Calculations on rhombohedral TiWC2 (10-14) (space group R-3m, No. 166) with RPBE yield a H adsorption energy (RPBE) of 0.09 eV.
Calculations on monoclinic Hf2TaO5N (space group P2_1/c, No. 14) with HSE yield a calculated lowest direct bandgap of 3.67 eV, a calculated density of 10.40 g/cm³ and a ΔE vs. competing phases of 4 meV per atom.